First-principles data

LAK on r²SCAN geometries gives an O atom (bonded to 4 Zn; 3.98 Å from the defect) at interstitial H (charge -1; as a hydroxyl; nearest metals Zn at 2.4 Å, Zn at 2.5 Å, Zn at 2.5 Å, Zn at 2.8 Å and Zn at 3.1 Å) in amorphous Ga-Zn oxide (Ga:Zn = 1:5) (remark: such values missed their lab check; a learned potential made the glass; it may ionize in a larger cell; metals trap two of the electrons, and in HSE06 such forms are almost never as stable as charge +1) a C_Q (e²qQ/h) of ¹⁷O of 1.50 MHz.
HSE06 on r²SCAN geometries gives an O atom (bonded to 1 In and 2 Ga; 3.37 Å from the defect) at interstitial H (charge +1; as a hydroxyl; nearest metals Ga at 2.6 Å, Ga at 2.6 Å, In at 2.7 Å, Zn at 2.8 Å and Ga at 2.8 Å) in amorphous phase of In-Ga-Zn-O with 2:3:1 cation stoichiometry (remark: such values missed their lab check; a learned potential made the glass; includes a lasting rearrangement of the glass) a C_Q (e²qQ/h) of ¹⁷O of 5.27 MHz.
HSE06 on r²SCAN geometries predicts that an O atom (bonded to 2 In and 2 Zn; 2.88 Å from the defect) at an O vacancy holding one H (charge +1; as H on metal; the missing O was bonded to 3 Zn; nearest metals Zn at 1.7 Å, Zn at 1.8 Å, Zn at 2.7 Å, Zn at 2.9 Å and Zn at 3.2 Å) in amorphous In-Zn-O with In:Zn = 1:2 (remark: such values missed their lab check; a learned potential made the glass) has a C_Q (e²qQ/h) of ¹⁷O of 5.57 MHz.
r2SCAN meta-GGA gives an O atom (bonded to 2 Ga and 2 Zn; 2.66 Å from the defect) at an O vacancy (charge +2; the missing O was bonded to 2 Ga and 2 Zn; nearest metals Ga at 2.1 Å, Ga at 2.3 Å, Zn at 2.4 Å, Zn at 2.7 Å and Ga at 3.6 Å) in amorphous Ga-Zn-O with Ga:Zn = 2:1 (remark: such values missed their lab check; a learned potential made the glass) a C_Q (e²qQ/h) of ¹⁷O of -4.00 MHz and an EFG asymmetry parameter η of 0.46.